First-principles data

DFT (r2SCAN) run on CaLaRh4Ge4 (P4/mmm) finished: R(450 nm) = 44 %, R(550 nm) = 45 %, R(633 nm) = 49 %, R(650 nm) = 49 %
DFT (r2SCAN) run on Na2Se2O7 (P-1) finished: elastic constant C11 = 43.4 GPa, elastic constant C12 = 19.6 GPa, elastic constant C13 = 18.7 GPa, elastic constant C22 = 72.7 GPa, elastic constant C23 = 12.6 GPa, elastic constant C33 = 58.3 GPa
DFT (r2SCAN) run on Ba3Ir2Zn7 (I4/mmm) finished: ε2^inter(0.5 eV) = 61, ε2^inter(0.75 eV) = 21, ε2^inter(1 eV) = 9.7, ε2^inter(1.25 eV) = 5.7, ε2^inter(1.5 eV) = 7.2, ε2^inter(2 eV) = 6.7
DFT (r2SCAN) run on CuZnF4 (C2/c) finished: elastic shear modulus = 31.6 GPa, modulus of elasticity in tension = 81.9 GPa, Poisson coefficient = 0.30, crystal density = 4.99 g/cm³, bulk modulus of elasticity = 58.3 GPa, universal anisotropy index (5G_V/GR + KV/KR − 6) = 1.4
hybrid DFT (HSE06) run on MnSc2TeO8 (Cmmm) finished: calculated bandgap = 2.28 eV
DFT (r2SCAN) run on GaPuO4(OH)2 (P-1) finished: nearest-neighbour O–H distance = 0.97 Å, nearest-neighbour Pu–O distance = 1.87 Å, nearest-neighbour Ga–O distance = 1.89 Å
DFT (r2SCAN) run on TiTa5 (P2_1/m) finished: real part ε1 of the complex permittivity for 633 nm light = -5.3, dielectric loss factor ε″ at 633 nm wavelength = 6.7
DFT (r2SCAN) run on YNiAs2 (P4/nmm) finished: mean atoms-in-molecules (AIM) basin volume for Y = 14.9 Å³, mean atoms-in-molecules (AIM) basin volume for Ni = 12.5 Å³, mean atoms-in-molecules (AIM) basin volume for As = 22.8 Å³
DFT (r2SCAN) run on NaCePd2In4 (Amm2) finished: plasma energy ħω_p = 3.55 eV, root-mean-square Fermi velocity = 5.33 ×10⁵ m/s, electrical resistivity times electron MFP = 22.2 ×10⁻¹⁶ Ω m², smallest principal plasma frequency = 3.32 eV, maximum Drude plasma frequency = 3.77 eV, resistivity × MFP along the best axis = 19.2 ×10⁻¹⁶ Ω m²
r²SCAN+rVV10 shifted to the HSE06 gap run on plutonium tetrabromide (PuBr4) (C2/m) finished: n∞ = 2.27, ion-clamped dielectric constant = 5.14, refractive index at 589 nm = 2.59, Δn (long-wavelength limit) = 0.243, birefringence at 589 nm = 0.387, absorption threshold for vertical transitions at α = 1 μm⁻¹ = 1.64 eV
DFT (r2SCAN) run on Ba2MoO3F4 (Cc) finished: elastic constant C11 = 96.8 GPa, elastic constant C12 = 47.4 GPa, elastic constant C13 = 45.5 GPa, elastic constant C22 = 93.5 GPa, elastic constant C23 = 48.7 GPa, elastic constant C33 = 109 GPa
r²SCAN+rVV10 shifted to the HSE06 gap run on C18H12N2O4 (P-1) finished: absorption threshold for vertical transitions at α = 1 μm⁻¹ = 4.48 eV, calculated onset–gap separation (E_onset − E_gap) = 0.24 eV, absorption threshold for vertical transitions at α = 10 μm⁻¹ = 4.65 eV, absorption coefficient at 589 nm from direct transitions = 0.00 per μm, ideal PCE at 0.5 μm absorber thickness (direct transitions only) = 0.0 %